Zirconium-site manganese (MnZr) in trigonal Hf3Zr3IrSb2 in P31m, no. 157 (sublattice concentration 1/9) was studied in HSE06, where its substitutional energy equals 1.57 eV.